DFT results

crystal; symmetry; case; theory; result
BaAuIn3; I4mm, No. 107; -; PBEsol+D3(BJ); electronic density of states near the Fermi level (within about 0.2 eV) 0.409 states/eV per atom
Pb2SnSTe2; P3m1, No. 156; under 1.5 GPa; HSE06; calculated smallest valence-to-conduction band gap at the same k-point 0.661 eV